Calculated properties

amorphous In-Ga oxide (In:Ga = 1:2), O atom (neighbours In at 1.99 Å (which has 4 O), In at 2.02 Å (5 O), Ga at 2.05 Å (5 O); 2.85 Å from the defect) at an O vacancy (charge +2; the missing O was bonded to 1 In and 2 Ga; nearest metals Ga at 2.4 Å, In at 2.5 Å, Ga at 2.5 Å, In at 3.1 Å and Ga at 3.6 Å) by r²SCAN (remark: not checked against measurements; a learned potential made the glass; includes a lasting rearrangement of the glass; without the cell's charged background, about 0.2 eV higher per unit of positive charge; with the core hole its sign may differ) → initial-state O 1s core-level binding energy shift relative to the O average in the defect-free film -0.15 eV, defect-induced initial-state shift in the O 1s binding energy of the same atom -0.89 eV
HfAl2O5 glass, one Ar atom, most stable site in a single supercell, center 2.27 Å from the nearest unperturbed host atom, shortest guest–host distance d(Ar–O) = 2.67 Å by PBE0-D3(BJ) on r²SCAN+rVV10 geometries (remark: not checked against measurements; a learned potential made the glass) → energy of solution from the gas phase (negative if energetically favourable) 1.12 eV
non-crystalline Ga-Zn oxide of metal composition Ga:Zn = 2:1, nearest metal to an H on metal at interstitial H (charge -1) by r²SCAN ΔSCF (remark: not checked against measurements; a learned potential made the glass; some sites include a lasting rearrangement of the glass; most sites probably have a lower form) → Ga 2p binding energy shift scatter (1σ, 24 sites where the selected atom is Ga) 0.35 eV, Zn 2p binding energy shift scatter (1σ, 8 sites where the selected atom is Zn) 0.37 eV
S vacancy decorated with 2 H atoms in the interfacial region of amorphous SiO2 on monolayer MoS2, within 1L MoS2, 1.5 Å away from interface no. 1 by r²SCAN+rVV10 (remark: one site in one model; this method missed its lab check) → Mo–H interatomic distance, q = 0 1.686 Å, harmonic Mo–H stretching wavenumber in charge state 0 1886 cm^-1, anharmonically corrected Mo-H stretching frequency, q = 0 1821 cm^-1, harmonic Mo-D stretch wavenumber at charge state 0 1341 cm^-1, anharmonic stretch wavenumber of the Mo-D bond, charge 0 1308 cm^-1
gas-phase ion-pair formation e⁻ + ScPhCl2 → ScPhCl⁺ + Cl⁻ + e⁻ by PBE0-D3(BJ)//ωB97X-D3(BJ) (remark: not checked against measurements) → thermochemical threshold at 0 K 7.77 eV
thermal ALD of ZrSi2 on Si-terminated ZrSi2(021) (axes c < a < b) from Zr(N(CH3)2)3Cp, then Si3H8, doses: 10 Pa for 2 s then 100 Pa for 10 s, with 5 s purges by a mean-field microkinetic model on optB88-vdW//rev-vdW-DF2 (worse than guessing on published processes) (remark: this model missed its lab check; the model has no sink for the precursor's carbon, so any that stays limits growth; no growth of ZrSi2, with solid SiC favoured; that may be false, as this functional puts deposition too far uphill) → net Si growth per cycle at 400 °C 0.016 atoms/nm², net Zr growth per cycle at 400 °C 0.0078 atoms/nm²
amorphous 3:2:1 indium-gallium-zinc oxide, In atom (bonded to 6 O; 2.67 Å from the defect) at interstitial H (charge +1; as a hydroxyl; nearest metals Ga at 2.4 Å, Zn at 2.4 Å, Zn at 2.6 Å, In at 2.6 Å and In at 2.7 Å) by r²SCAN (remark: such values missed their lab check, which had only other elements; a learned potential made the glass) → ¹¹⁵In quadrupole coupling C_Q (eQV_zz/h) 256 MHz, quadrupole asymmetry parameter η 0.33
single Os adatom on 1L-MoSe2 by rev-vdW-DF2 (remark: the same calculation in r2SCAN+rVV10 missed its lab check on barriers; the adatom is metastable, as it's lower once it enters or rearranges the surface; assumes that the spin changes freely along the path) → ΔE_hop, easy direction 1.477 eV
the aqueous cleavage of the Si-N bond of SiF3-NHSiF3 (a cluster model of silicon nitride) by water (helped by H3PO4), 3 further explicit waters, etchant at 1 mol/L, an alternative to the lowest path found, associative path by PBE0-D3(BJ)/SMD//B3LYP-D4 (remark: this method missed its lab check; rough, as a constrained structure stands in for a saddle; ωB97M-V's Si-N barriers are far below those from measured etch rates) → activation free energy at 25 °C (largest rise from the reactants or any earlier minimum) 29.4 kJ/mol
perovskite SrHfO3 with 1 Zn for Hf and 2 Nb for Hf in 8 formula units, lowest arrangement found, stress-free, space group P-1 by HSE06 on r²SCAN+rVV10 geometries (remark: not checked against measurements) → calculated band-gap energy 3.93 eV
non-crystalline In-Zn oxide of metal composition In:Zn = 1:5, Zn atom (bonded to 4 O at 1.94 to 2.03 Å), undefected host, quenched structure no. 5 by r²SCAN with semicore states (remark: such values missed their lab check; a learned potential made the glass) → nuclear quadrupole coupling constant C_Q of ⁶⁷Zn 10.5 MHz
hafnium zirconium oxide HfZrO4 in Pc, monoclinic, defect pair of a H interstitial and La at the Hf position, polar orthorhombic phase, Hf and Zr in alternate (001) planes, charge -1, spin 1/2, about C1 symmetry, nucleus: La with 8 O at 2.23 to 2.96 Å and 1 H at 2.46 Å, part of the defect, 3.43 Å from the atom with the most spin by r²SCAN on HSE06 geometries (remark: hardly checked against measurements for such a metal; this charge is never the stable one; the isotropic part lacks core polarization) → ¹³⁹La isotropic hyperfine coupling constant -4.62 MHz, anisotropic ¹³⁹La hyperfine coupling constant b (A∥ = a + 2b) 5.16 MHz